| formula | space group | case | theory | result |
|---|---|---|---|---|
| Mg$_{2}$Hg$_{2}$Se$_{3}$Te | P$\bar{4}$m2 | -0.8% biaxial strain in the (100) plane | DFT-HSE06 | lowest zone-centre optic mode frequency (negative when imaginary) 18.27 cm^-1 |
| In5P4Sb | I-4m2 | -1% biaxial strain in the (001) plane | DFT-r2SCAN | lowest zone-centre optic mode frequency (negative when imaginary) 38.29 cm^-1 |
| Mo$_{2}$Ta | P4/mmm | - | DFT-PBEsol | lowest zone-centre optic mode frequency (negative when imaginary) 81.75 cm^-1; basal-plane ρ$_{e}$-ph at 300 K 4.407 μΩ cm; ρ$_{c}$ (phonon-limited, 300 K) 5.081 μΩ cm; λ 0.250; mean free path l$_{e}$ of conduction electrons at 300 K 18.53 nm |
| CaClI | P3m1 | - | rVV10 | lowest zone-centre optic mode frequency (negative when imaginary) 103.0 cm^-1 |